Calculated properties

Calculations on random substitution of titanium by silicon in TiSi (Pnma, orthorhombic) (12.0 per 100 lattice sites, or 24% of the Ti sites) with GGA-PBEsol (remark: the lattice partly rebuilt itself on relaxing) yield an RMS atomic displacement from lattice sites of 0.49 Å and a largest principal strain against the perfect crystal at equal volume (in any cell, uncertain by up to 2 points) of 2.2 %.
With GGA-PBEsol, we obtain for antisite disorder in HfSi2 (Cmcm) (long-range order parameter 0.76, where 1 is ordered and 0 random) (remark: the lattice partly rebuilt itself on relaxing) an RMS atomic displacement from lattice sites of 0.39 Å and a largest principal strain against the perfect crystal at equal volume (in any cell, uncertain by up to 2 points) of 2.9 %.
Calculations on Si lattice sites left vacant at random in Ru₂Si (Pnma, orthorhombic) (6.2 per 100 lattice sites, or 19% of the Si sites) with GGA-PBEsol (remark: many defects may have changed form on relaxing; a cell changed shape, which a film might not allow; not fully relaxed) yield an RMS atomic displacement from lattice sites of 0.33 Å and a largest principal strain against the perfect crystal at equal volume (in any cell, uncertain by up to 2 points) of 3.7 %.
With GGA-PBEsol, we obtain for random substitution of molybdenum by aluminum in Mo (Im3̄m, cubic) (6.0 per 100 lattice sites) an RMS atomic displacement from lattice sites of 0.03 Å and a largest principal strain against the perfect crystal at equal volume (in any cell, uncertain by up to 2 points) of 0.1 %.